DFT results

PBEsol on HSE06 geometries predicts that Pt on Al's site in wurtzite AlN (P63mc) (charge +1, spin 1, about C3v symmetry, nucleus: Pt with 4 N at 2.03 to 2.05 Å, part of the defect and with the most spin) (remark: transition-metal guests' couplings missed their lab check; the orbital term is left out, and may be large) has an anisotropic ¹⁹⁵Pt hyperfine coupling constant b (A∥ = a + 2b) of -215 MHz.
hybrid DFT (HSE06) gives the Pt(Mg) defect in rocksalt MgO (charge 0, spin 1, about Oh symmetry, nucleus: Pt with 6 O at 2.23 Å, part of the defect and with the most spin) (remark: transition-metal guests' couplings missed their lab check; the orbital term is left out, and may be large) an anisotropic ¹⁹⁵Pt hyperfine coupling constant b (A∥ = a + 2b) of 0.00 MHz.